Simulation summary

When LaNiAuSi<sub>2</sub> (space group I-4m2, tetragonal) is calculated with r2SCAN, the reflectance (450 nm) is 48 %, the reflectance (550 nm) is 44 %, the reflectance (633 nm) is 44 % and the reflectance (650 nm) is 44 %. When Sr<sub>2</sub>Fe<sub>2</sub>As<sub>2</sub>N (space group C2/m, monoclinic) is calculated with r2SCAN, the energy above hull is 0.0 meV/atom, the cohesive energy is 4.24 eV/atom and the density is 5.40 g/cm³. When Sr2RhO4 (space group I4/mmm) is calculated with r2SCAN, the magnetisation is 0.14 T and the spin polarisation at Fermi level is -91 %. We ran r2SCAN on Ta<sub>2</sub>MnPt<sub>9</sub> (space group P4/mmm, tetragonal) and found that its bulk modulus is 254 GPa. We ran r2SCAN+rVV10 on CaAg<sub>8</sub>Te<sub>6</sub> (space group R-3, rhombohedral) and found that its electrons per atom (filled shells, Ag 4d) is 9.9, its band centre from the Fermi level (filled shells, Ag 4d) is -4.24 eV, its electrons per atom (filled shells, Te 5s) is 1.9, its band centre from the Fermi level (filled shells, Te 5s) is -10.95 eV, its electrons per atom (filled shells, Te 5p) is 4.7 and its band centre from the Fermi level (filled shells, Te 5p) is -2.28 eV. When YNiZn (space group Pnma, orthorhombic) is calculated with r2SCAN, the field gradient Vzz (Zn) is -3.23 ×10²¹ V/m², the field gradient's asymmetry (Zn) is 0.07, the quadrupole coupling size (Zn) is 9.53 MHz and the highest NQR line (Zn) is 2.86 MHz. We ran r2SCAN+rVV10 on Tl3Y2USe6 (space group C2/m, no. 12) and found that its sizes of spin moments (with spin-orbit coupling, U) is 2.47 μB. We ran HSE06 on Ag2ZrF8 (space group P-3m1) and found that its sizes of the largest moments within atomic spheres (Ag) is 0.58 μB. When Ni2Ir (space group C2/m) is calculated with r2SCAN, the states at the Fermi level is 1.16 per eV per atom. When SrCuF<sub>6</sub> (space group P-1, triclinic) is calculated with r2SCAN, the shear modulus is 23.1 GPa, the Young's modulus is 60.5 GPa, the Poisson ratio is 0.31, the density is 4.54 g/cm³, the hydrostatic bulk modulus is 49.2 GPa and the universal anisotropy index is 2.5. We ran r2SCAN on UNp<sub>2</sub>HfN<sub>4</sub> (space group P2/m, monoclinic) and found that its mean Bader charge (U) is 1.89 e, its mean Bader charge (Np) is 1.54 e, its mean Bader charge (Hf) is 2.15 e and its mean Bader charge (N) is -1.78 e. We ran r2SCAN on CdIn<sub>2</sub>GeN<sub>4</sub> (space group I-42m, tetragonal) and found that its distance to the next valence band is 0.09 eV.